When BaSr3In2O6Cl2 [Pm] is calculated with r2SCAN+rVV10, the volume is 18.1 Å³ per atom.
When perovskite DyGaO₃ is calculated with r2SCAN meta-GGA, the volume is 10.9 Å³ per atom.